Simulation summary

At the SCAN level, YScAu2Cd2 (P4/mmm) shows a calculated band gap of 0.00 eV.
At the HSE06 level, YTa7O19 (P-6c2) (+1.5% biaxial strain in the (0001) plane) shows a calculated band gap of 4.76 eV.
According to HLE17, H$_2$Ca$_2$O$_3$ (No. 164) (uniaxial [11$\bar{2}$0] strain of +1.6%) has a calculated band gap of 5.41 eV.
At the HSE06 level, Cd$_2$Hg$_4$S$_3$Se$_3$ (No. 156) ((0001) biaxial strain, ε$_∥$ = +3.6%, ε$_⊥$ = 0) shows a calculated band gap of 0.31 eV.
According to PBEsol, ScHf$_2$Fe$_9$ (No. 166) (ε$_{biax}$ = +3% in the (0001) plane) has a calculated band gap of 0.00 eV.
At the HSE06 level, Ca$_2$LiGe$_3$Al$_4$ (No. 115) shows a calculated band gap of 0.00 eV.
At the HSE06+D3 level, ZrSe$_2$O$_6$ (No. 164) (remark: doubtful: it relaxed to a cell whose proportions differ from the given one's by over 8%) shows a calculated band gap of 5.58 eV.
At the PBEsol level, LaLiCdAs$_2$ (No. 156) shows a calculated band gap of 0.79 eV.
At the PBEsol+D3(BJ) level, ZnCd3STe3 (P3m1) shows a calculated band gap of 0.00 eV.
At the HSE06 level, L12 TiIr$_3$ (No. 221) (at a pressure of 4 GPa) shows a calculated band gap of 0.00 eV.
According to r2SCAN, MnPt$_2$Al (No. 65) (remark: not the ground state) has a calculated band gap of 0.00 eV.
According to PBEsol+DMFT, MnGaGe (P4/nmm) (-1% biaxial strain in the (001) plane) has a calculated band gap of 0.00 eV.